DFT results

| compound | theory | remark | result |
|---|---|---|---|
| amorphous SiBH (atomic ratio Si:B:H = 48:29:23, density 2.258 g/cm³) | r2SCAN+rVV10 | a learned potential made the glass | Young's modulus (Y) 119 GPa; average CN 4.72; average bond length 2.086 angstrom; formation energy 0.192 eV/atom; pressure (p) 4.3 GPa |
| amorphous B-N (20 at.% N, balance B, density 1.775 g/cm³) | r2SCAN+rVV10 | a learned potential made the glass | Young's modulus (Y) 144 GPa; average CN 4.28; average bond length 1.666 angstrom; formation energy -0.106 eV/atom; pressure (p) -2.1 GPa |
| amorphous CH (atomic ratio C:H = 58:42, density 1.944 g/cm³) | r2SCAN+rVV10 | a learned potential made the glass | Young's modulus (Y) 140 GPa; average CN 3.41; average bond length 1.465 angstrom; formation energy 0.180 eV/atom; pressure (p) 11 GPa |
| amorphous Si77H23 at 2.268 g/cm³ | r2SCAN+rVV10 | a learned potential made the glass | Young's modulus (Y) 96.5 GPa; average CN 4.00; average bond length 2.328 angstrom; formation energy 0.240 eV/atom; pressure (p) 4.0 GPa |
| amorphous N-Si (45 at.% Si, balance N, density 2.413 g/cm³) | r2SCAN+rVV10 | a learned potential made the glass | Young's modulus (Y) 174 GPa; average bond length 1.782 angstrom; formation energy -0.921 eV/atom; pressure (p) -6.1 GPa |
| amorphous Si-B-C (23 at.% B and 18 at.% C, balance Si, density 2.551 g/cm³) | r2SCAN+rVV10 | a learned potential made the glass | Young's modulus (Y) 169 GPa; average bond length 2.065 angstrom; formation energy 0.291 eV/atom; pressure (p) -0.95 GPa |
| amorphous SiNH (atomic ratio Si:N:H = 46:40:14, density 2.864 g/cm³) | r2SCAN+rVV10 | a learned potential made the glass | Young's modulus (Y) 211 GPa; average CN 3.57; average bond length 1.848 angstrom; formation energy -0.649 eV/atom; pressure (p) 4.4 GPa |
| amorphous N52Si48 at 2.686 g/cm³ | r2SCAN+rVV10 | a learned potential made the glass | Young's modulus (Y) 209 GPa; average bond length 1.822 angstrom; formation energy -0.891 eV/atom; pressure (p) -6.9 GPa |
| amorphous Si-N (36 at.% N, balance Si, density 2.577 g/cm³) | r2SCAN+rVV10 | a learned potential made the glass | Young's modulus (Y) 165 GPa; average CN 3.59; average bond length 1.999 angstrom; formation energy -0.526 eV/atom; pressure (p) -1.9 GPa |
| amorphous C61Si39 at 2.719 g/cm³ | r2SCAN+rVV10 | a learned potential made the glass | Young's modulus (Y) 273 GPa; average bond length 1.848 angstrom; formation energy 0.372 eV/atom; pressure (p) -6.4 GPa |
| amorphous C-Si (44 at.% Si, balance C, density 2.722 g/cm³) | r2SCAN+rVV10 | a learned potential made the glass | Young's modulus (Y) 278 GPa; average bond length 1.885 angstrom; formation energy 0.292 eV/atom; pressure (p) -9.0 GPa |
| amorphous C59H23B18 at 2.281 g/cm³ | r2SCAN+rVV10 | a learned potential made the glass | Young's modulus (Y) 280 GPa; average CN 3.67; average bond length 1.546 angstrom; formation energy 0.323 eV/atom; pressure (p) 6.9 GPa |
| amorphous Si56H37C7 at 2.215 g/cm³ | r2SCAN+rVV10 | a learned potential made the glass | Young's modulus (Y) 89.6 GPa; average CN 4.03; average bond length 2.291 angstrom; formation energy 0.154 eV/atom; pressure (p) 7.2 GPa |
| amorphous Si7N3 (density 2.555 g/cm³) | r2SCAN+rVV10 | a learned potential made the glass | Young's modulus (Y) 160 GPa; average CN 3.69; average bond length 2.070 angstrom; formation energy -0.389 eV/atom; pressure (p) -1.6 GPa |
| amorphous CH (atomic ratio C:H = 85:15, density 2.717 g/cm³) | r2SCAN+rVV10 | a learned potential made the glass | Young's modulus (Y) 494 GPa; average CN 3.51; average bond length 1.495 angstrom; formation energy 0.483 eV/atom; pressure (p) 12 GPa |
| amorphous Si57H43 at 1.748 g/cm³ | r2SCAN+rVV10 | a learned potential made the glass | Young's modulus (Y) 42.9 GPa; average CN 3.99; average bond length 2.344 angstrom; formation energy 0.162 eV/atom; pressure (p) 0.79 GPa |